DFT results

Within r²SCAN, cobalt substituting for copper at the coincidence interface between Al-terminated θ-CuAl2(001) and Ta-terminated WC-type TaN(0001) (most stable site, one solute atom per 1.08 nm², matched at 3:15 surface cells, rotated by 15°, TaN strained by 0.1% and -3.7%) (remark: an idealized interface, with no sites tried inside the TaN) is found to have a shortest Co-Al distance from the solute of 2.34 Å, a shortest Co-Cu distance from the solute of 2.38 Å and a Voronoi volume of the Co solute of 11.7 Å³.